tetragonal RhCoScSi₂ (I4̄m2, No. 119) / HSE06 / compression modulus: 177 GPa
cubic AuSrBaP (F4̄3m, No. 216) / HSE06 / compression modulus: 43 GPa
tetragonal PbSnHg₂As₄ (I4̄2m, No. 121) / HSE06 / compression modulus: 53 GPa
monoclinic ZrHfS₃Se (Cm, No. 8) / rVV10 / compression modulus: 38 GPa